GGA-PBEsol run on Ca2ZnSeO6 (#146), in the Ca2ZnWO6 lattice finished: C33 = 50.16 GPa, C44 = 25.27 GPa, Poisson's ratio (Voigt–Reuss–Hill average) = 0.279, polycrystalline longitudinal sound velocity = 4.487 km s⁻¹, polycrystalline shear wave velocity = 2.485 km s⁻¹, Debye temperature Θ_D from the average sound velocity = 361.4 K
GGA-PBEsol run on Ru2PtAl4 (R-3m) finished: C33 = 253.7 GPa, C44 = 54.08 GPa, Poisson's ratio (Voigt–Reuss–Hill average) = 0.324, polycrystalline longitudinal sound velocity = 5.731 km s⁻¹, polycrystalline shear wave velocity = 2.925 km s⁻¹, Debye temperature Θ_D from the average sound velocity = 398.2 K
r²SCAN run on GaAl4BAs6 (P3m1) finished: C33 = 174.4 GPa, C44 = 43.27 GPa, Poisson's ratio (Voigt–Reuss–Hill average) = 0.252, calculated Vickers hardness (empirical relation) = 7.186 GPa, polycrystalline longitudinal sound velocity = 5.894 km s⁻¹, polycrystalline shear wave velocity = 3.396 km s⁻¹
r²SCAN run on Lu4Co2NiZn (#166) finished: C33 = 167.0 GPa, C44 = 49.24 GPa, Poisson's ratio (Voigt–Reuss–Hill average) = 0.291, polycrystalline longitudinal sound velocity = 3.888 km s⁻¹, polycrystalline shear wave velocity = 2.110 km s⁻¹, Debye temperature Θ_D from the average sound velocity = 268.0 K
r²SCAN run on Ti2PtNiSi2 (R3m) finished: C33 = 316.2 GPa, C44 = 82.43 GPa, Poisson's ratio (Voigt–Reuss–Hill average) = 0.286, polycrystalline longitudinal sound velocity = 6.318 km s⁻¹, polycrystalline shear wave velocity = 3.461 km s⁻¹, Debye temperature Θ_D from the average sound velocity = 460.1 K
GGA-PBEsol run on ReNi5Al (#123), in the MnNi5Al lattice finished: C33 = 224.6 GPa, C44 = 89.49 GPa, Poisson's ratio (Voigt–Reuss–Hill average) = 0.358, polycrystalline longitudinal sound velocity = 5.497 km s⁻¹, polycrystalline shear wave velocity = 2.582 km s⁻¹, Debye temperature Θ_D from the average sound velocity = 380.5 K
GGA-PBEsol run on InGa2AlP4 (#111) finished: C33 = 123.9 GPa, C44 = 56.96 GPa, Poisson's ratio (Voigt–Reuss–Hill average) = 0.266, calculated Vickers hardness (empirical relation) = 6.693 GPa, polycrystalline longitudinal sound velocity = 5.954 km s⁻¹, polycrystalline shear wave velocity = 3.360 km s⁻¹
r²SCAN run on Zr2PtCo3Si4 (#115) finished: C33 = 325.6 GPa, C44 = 98.26 GPa, Poisson's ratio (Voigt–Reuss–Hill average) = 0.301, polycrystalline longitudinal sound velocity = 6.364 km s⁻¹, polycrystalline shear wave velocity = 3.396 km s⁻¹, Debye temperature Θ_D from the average sound velocity = 469.8 K
r²SCAN run on Ca2MgGeN (#123) (remark: doubtful) finished: C33 = 138.7 GPa
r²SCAN run on In2ScPd3 (#123) finished: C33 = 167.0 GPa, C44 = 53.32 GPa, Poisson's ratio (Voigt–Reuss–Hill average) = 0.354, polycrystalline longitudinal sound velocity = 4.440 km s⁻¹, polycrystalline shear wave velocity = 2.113 km s⁻¹, Debye temperature Θ_D from the average sound velocity = 271.7 K
r²SCAN run on Ti2N2Se (P63/mmc), on the lattice of Hf2N2Se finished: C33 = 107.4 GPa, C44 = 24.91 GPa, Poisson's ratio (Voigt–Reuss–Hill average) = 0.298, polycrystalline longitudinal sound velocity = 4.927 km s⁻¹, polycrystalline shear wave velocity = 2.643 km s⁻¹, Debye temperature Θ_D from the average sound velocity = 357.7 K
r²SCAN run on Ca2MgAuN (P4/mmm), on the lattice of Ca2MgZnN finished: C33 = 126.3 GPa, C44 = 30.64 GPa, Poisson's ratio (Voigt–Reuss–Hill average) = 0.263, polycrystalline longitudinal sound velocity = 4.497 km s⁻¹, polycrystalline shear wave velocity = 2.549 km s⁻¹, Debye temperature Θ_D from the average sound velocity = 308.8 K